SiO2(101) surface (α-cristobalite) bearing 4.9 OH/nm² as single silanols, reaction Hf-O-H* + ZnEt2 → Hf-O-ZnEt* + C2H6 (next cycle's ligand exchange; following O-H* + HfCl4 → O-HfCl3* + HCl and then O-HfCl3* + H2O → O-HfCl2(OH)* + HCl and then O-HfCl2(OH)* + H2O → O-HfCl(OH)2* + HCl and then O-HfCl(OH)2* + H2O → O-Hf(OH)3* + HCl; the grafted Hf is bonded to one O and one OH of the surface), 1.63 nm² cell / HSE06-D3(BJ)//r2SCAN+rVV10 (remark: not checked against measurements) / E_ads before reaction (negative = bound): -0.76 eV / E_rxn (separated products vs. separated reactants): -1.26 eV / ΔE_rxn from the separated reactants to the separated products, at the most favourable site found: -1.36 eV / E(adsorbed products) − E(separated reactants), before desorption: -1.55 eV / product desorption energy: 0.29 eV
dimer-reconstructed Si(100)-(2×1) surface with each dimer atom capped by one H, etch step (*Si)Si(OH)3 + HF(g) → *SiH + SiF(OH)3(g) (HF breaking the last Si-Si back bond; once the site has reacted with 2 H2O), 1.18 nm² cell / rev-vdW-DF2//r2SCAN+rVV10 (remark: not checked against measurements) / E_ads before reaction (negative = bound): -0.45 eV / reaction energy at infinite separation of both reactants and products: -1.41 eV / energy of the adsorbed products relative to the separated reactants, before desorption: -1.79 eV / E_des of the gaseous product: 0.38 eV